formula & space group & method & volume [Å3/atom] \\
\hline
Sc11Ir4In9 & No. 65 & r²SCAN & 20.7 \\
BaNi6Ga12 & No. 166 & r²SCAN & 15.5 \\